Simulation summary

amorphous InGaZnO$_{4}$ surface model (OH coverage = 6.9 nm⁻²), band of the O-H stretch of hydrogen-bonded OH bonded to Ga and In (one mode per cell) at the reacting site after the step O-ZrCl3* + H2O → O-ZrCl2(OH)* + HCl (earlier: ZrCl4 binds at O-H and loses Cl as HCl), cell area 1.2 nm²; r²SCAN+rVV10 (remark: not checked against measurements; one small patch, and a learned potential made the glass; other bonds also changed, which the equation doesn't show; the product may have lower forms); absolute IR intensity A per cell (E-field perpendicular to the surface) 16 km/mol
low-cristobalite SiO$_{2}$(101) (single-silanol coverage: 4.9 nm⁻²), band of the Si-O stretch of OH bonded to Si (mixed with the bend of OH bonded to Si; motion of the slab's own bonds; 6 modes per cell) at the reacting site after the step O-SiMe3* + [AlMe2(OiPr)]2 → O-Al2Me3(OiPr)2* + SiMe4 (earlier: SiMe3(NMe2) binds at O-H and loses NMe2 as HNMe2), cell area 1.6 nm²; DFT-PBEsol (remark: not checked against measurements; the product may have lower forms; rough, from few k-points); integrated IR absorption intensity per cell, summed over both in-plane polarisations 430 km/mol
(-111) facet of monoclinic HfO$_{2}$ hydroxylated to 2.3 terminal and 2.3 bridging OH sites per nm², band of the bend of OH bonded to two Hf (mixed with the antisymmetric Hf-O stretch of O bonded to three Hf; the 3rd highest in wavenumber of 4 such; one mode per cell) at the reacting site after the step O-HfCl3* + H2O → O-HfCl2(OH)* + HCl (earlier: HfCl4 binds at O-H and loses Cl as HCl), cell area 1.3 nm²; DFT-PBEsol (remark: not checked against measurements; the product may have lower forms; rough, from few k-points); integrated IR absorption intensity per cell, summed over both in-plane polarisations 360 km/mol
β-Si$_{3}$N$_{4}$(0001) with 6.0 NH$_{2}$/nm² and 6.0 NH/nm², band of the rock of NH2 bonded to Si (5 modes per cell) at the reacting site before the step N-H* + Hf(NEtMe)4 → N-Hf(NEtMe)3* + HNEtMe, cell area 1.5 nm²; DFT-PBEsol (remark: not checked against measurements); absolute IR intensity A per cell (E-field perpendicular to the surface) 3.8 km/mol
otherwise H-terminated Si(110), band of the Si-H stretch of SiH bonded to Ge and two Si (one mode per cell) at the reacting site after the step AsH3(g) → AsH2* + H* (at two bonded surface atoms (bare Ge and bare Ge)), cell area 1.3 nm²; r²SCAN+rVV10 (remark: not checked against measurements; the product may have lower forms); absolute IR intensity A per cell (E-field perpendicular to the surface) 6.0 km/mol